HSE06 run on AsCs5CuSb (R3m, No. 160) finished: energy of formation = -0.38 eV per atom
BEEF-vdW run on Al2CO (R-3m) finished: energy of formation = -1.32 eV per atom
PBEsol run on La2Li3MgPd4 (C222, No. 21) finished: energy of formation = -0.54 eV per atom
HSE06 run on Cd6SeS5 (P-62m) finished: energy of formation = -0.60 eV per atom
HSE06 run on N3NbTiV (Cm, No. 8) (remark: doubtful: it includes the strain energy of another functional's geometry) finished: energy of formation = -1.30 eV per atom
HSE06 run on AsGa2In2P3 (R3m, No. 160) finished: energy of formation = -0.38 eV per atom
HSE06 run on FeMn2Pb (P4/mmm, No. 123) (remark: doubtful) finished: energy of formation = 0.13 eV per atom
MS-PBEl run on Ti2In (Cmcm) finished: energy of formation = -0.20 eV per atom
r2SCAN+SOC run on AlGa2InSb4 (C2/m, No. 12) (remark: doubtful: it includes the strain energy of another functional's geometry) finished: energy of formation = 0.06 eV per atom
SG4 run on TiRhZn (C2/c) finished: energy of formation = -0.54 eV per atom
PBEsol run on Si6Ta2Zr (C222, No. 21) finished: energy of formation = -0.61 eV per atom
r2SCAN+D3(BJ)-ATM run on BCl2KO3Zn2 (R32, No. 155) finished: energy of formation = -2.05 eV per atom